* HfO₂ in Pca2₁, no. 29, C at the O position, O site surrounded by 4 Hf atoms averaging 2.18 Å away, m_tot(q = -1) = 1 μB, m_tot(q = -2) = 0 μB: HSE (remark: such barriers missed their lab check, and real ones can be far lower) Eb,n (classical, CC diagram, q = -1 before capture) 0.87 eV, Marcus-theory energy barrier to electron capture, initial charge -1 0.87 eV, Marcus hole-capture barrier, q = -2 0.97 eV